{"formula": "AlN(10-10) passivated with one NH2 group on every outermost Al and one H atom on every outermost N", "case": "band of the torsion of CH3 bonded to N (mixed with the torsion of CH3 bonded to C; one mode per cell) at the reacting site after the step N-H* + Hf(NEtMe)4 → N-Hf(NEtMe)3* + HNEtMe, 0.9 nm² cell", "xc": "GGA-PBEsol", "remark": "not checked against measurements; the product may have lower forms; less sure, as it couples to atoms that were held; rough, from few k-points", "IR intensity per cell summed over both in-plane directions [km/mol]": 5.9}
{"formula": "Si(110) with a full monolayer of H in on-top sites", "case": "band of the antisymmetric deformation of CH3 bonded to Si (6 modes per cell) at the reacting site after the step Si-H* + SiMe3(NMe2) → Si-SiMe3* + HNMe2, 1.3 nm² cell", "xc": "GGA-PBEsol", "remark": "not checked against measurements; the product may have lower forms; rough, from few k-points", "IR intensity per cell summed over both in-plane directions [km/mol]": 49}
{"formula": "hydroxylated (101) face of α-cristobalite SiO2 with 4.9 OH nm⁻² present as single silanols", "case": "band of the O-H stretch of OH bonded to Si (the higher in wavenumber of 2 such; one mode per cell) at the reacting site before the step O-SiH2I* + H2O → O-SiH2(OH)* + HI (earlier: SiH2I2 binds at O-H and loses I as HI), 1.6 nm² cell", "xc": "GGA-PBEsol", "remark": "not checked against measurements; rough, from few k-points", "IR intensity per cell summed over both in-plane directions [km/mol]": 1.8}
{"formula": "clean GaN(0001)-2×2 with Ga adatoms", "case": "band of the bend of OH bonded to Ga (one mode per cell) at the reacting site after the step H2O(g) → OH* + H* (at an adatom and the nearest rest atom (bare Ga and bare Ga)), 1.0 nm² cell", "xc": "GGA-PBEsol", "remark": "not checked against measurements; the product may have lower forms", "IR band intensity per simulation cell (electric field along the surface normal) [km/mol]": 24}
{"formula": "H-capped, bilayer-stepped (0001) surface of the 4H polytype of SiC", "case": "band of the bend of CH bonded to three Si (4 modes per cell) at the reacting site before the step H* + H* → H2(g) (at two neighbouring atoms of a step's edge (C-H and C-H); with very narrow terraces), 2.6 nm² cell", "xc": "GGA-PBEsol", "remark": "not checked against measurements", "IR band intensity per simulation cell (electric field along the surface normal) [km/mol]": 24}
{"formula": "β-Si3N4(0001) (NH2: 6.0 nm⁻², NH: 6.0 nm⁻²)", "case": "band of the symmetric N-H stretch of weakly hydrogen-bonded NH2 bonded to Si (2 modes per cell) at the reacting site after the step Mo(CO)6 → Mo(CO)5* + CO, 1.5 nm² cell", "xc": "GGA-PBEsol", "remark": "not checked against measurements; the product may have lower forms", "IR band intensity per simulation cell (electric field along the surface normal) [km/mol]": 1.2}
{"formula": "amorphous InGaZnO4 slab bearing 6.9 OH per square nanometer of surface", "case": "band of the O-H stretch of OH bonded to two Zn (the lower in wavenumber of 2 such; one mode per cell), 1.2 nm² cell", "xc": "GGA-PBEsol", "remark": "not checked against measurements; one small patch, and a learned potential made the glass", "IR band intensity per simulation cell (electric field along the surface normal) [km/mol]": 15}
{"formula": "hydroxylated monoclinic HfO2(-111), with 2.3 terminal OH and 2.3 bridging OH per nm²", "case": "band of the O-H stretch of hydrogen-bonded OH bonded to two Hf (one mode per cell) at the reacting site after the step O-H* + HfBr4 → O-HfBr3* + HBr, 1.3 nm² cell", "xc": "GGA-PBEsol", "remark": "not checked against measurements; the product may have lower forms", "IR band intensity per simulation cell (electric field along the surface normal) [km/mol]": 31}
{"formula": "TiN(111), with a full layer of NH in the places of the next N", "case": "band of the bend of NH bonded to three Ti (the 2nd highest in wavenumber of 3 such; 10 modes per cell), 0.9 nm² cell", "xc": "GGA-PBEsol", "remark": "not checked against measurements; an idealized termination; less sure, as it couples to atoms that were held", "IR band intensity per simulation cell (electric field along the surface normal) [km/mol]": 0.0}
{"formula": "OH-terminated α-Al2O3(0001) with 5.1 terminal OH nm⁻² and 5.1 bridging OH nm⁻²", "case": "band of the O-H stretch of OH bonded to Al (7 modes per cell), 1.4 nm² cell", "xc": "GGA-PBEsol", "remark": "not checked against measurements", "IR band intensity per simulation cell (electric field along the surface normal) [km/mol]": 180}
{"formula": "GaAs(100)-(2×2), ending in As-S pairs", "case": "band of the As-S stretch of S bonded to As and two Ga (mixed with the symmetric Ga-S stretch of S bonded to As and two Ga; one mode per cell), 1.3 nm² cell", "xc": "GGA-PBEsol", "remark": "not checked against measurements", "IR band intensity per simulation cell (electric field along the surface normal) [km/mol]": 0.5}
{"formula": "Ge(100)-(2×1), with one OH and one H on each dimer, and every OH on the same side of the row", "case": "band of the Ge-O stretch of O bonded to Ge and Hf (mixed with the Hf-O stretch of O bonded to Ge and Hf; one mode per cell) at the reacting site after the step O-H* + HfCl4 → O-HfCl3* + HCl, 1.3 nm² cell", "xc": "rev-vdW-DF2", "remark": "not checked against measurements; the product may have lower forms", "IR band intensity per simulation cell (electric field along the surface normal) [km/mol]": 1.6}
{"formula": "hydroxylated (111) surface of bixbyite In2O3 with a bridging OH density of 3.4 nm⁻²", "case": "band of the O-H stretch of OH bonded to two In (one mode per cell) at the reacting site before the step O-H* + MoO2Cl2 → O-MoO2Cl* + HCl, 1.8 nm² cell", "xc": "GGA-PBEsol", "remark": "not checked against measurements; rough, from few k-points", "IR intensity per cell summed over both in-plane directions [km/mol]": 0.4}
{"formula": "clean Si0.25Ge0.75(001)-2×1", "case": "band of the umbrella of GeH3 bonded to Si (one mode per cell) at the reacting site after the step GeH4(g) → GeH3* + H* (at the two atoms of one dimer (bare Si and bare Si)), 2.5 nm² cell", "xc": "GGA-PBEsol", "remark": "not checked against measurements; the product may have lower forms", "IR band intensity per simulation cell (electric field along the surface normal) [km/mol]": 86}